Within DFT (r2SCAN), Ba$_2$SrCaO$_4$ (P2/m) is found to have a mean O-site bond distance (CN = 6) of 2.636 Å.
Within hybrid DFT (HSE06), BaSr$_5$SO$_3$Te$_2$ (Cm) is found to have a mean O-site bond distance (CN = 6) of 2.742 Å.
Li$_4$AgAu$_3$O$_4$ (C2/m) was studied in DFT (PBEsol), where its mean O-site bond distance (CN = 6) equals 2.112 Å.